Calculated properties

At the PBEsol at r2SCAN's lattice level, Mg on Si's site next to a vacancy of C in 4H-SiC (P63mc) (4H polytype, charge 0, Cs symmetry) shows an interatomic distance d_Mg–C from the defect Mg, averaged over 3 adjacent C atoms of 2.090 Å.